trigonal CaCo2O6 in P-31m, trigonal, uniaxially strained by +1.5% along [11-20] by r2SCAN (remark: doubtful: the cells may differ in a second way, such as a distortion that only some of them made, so their differences needn't come from the stated change; without LO-TO splitting) -> top optical phonon 686 cm⁻¹
tetragonal LaSn2Sb in P4/mmm, tetragonal by PBEsol (remark: without LO-TO splitting) -> top optical phonon 145 cm⁻¹
trigonal Hf2PtS6 in P-3m1, trigonal, uniaxially strained by +1% along [11-20] by r2SCAN+D3(BJ) (remark: without LO-TO splitting) -> top optical phonon 339 cm⁻¹
orthorhombic Ca4Bi6O13 in Amm2, orthorhombic by r2SCAN (remark: without LO-TO splitting) -> top optical phonon 670 cm⁻¹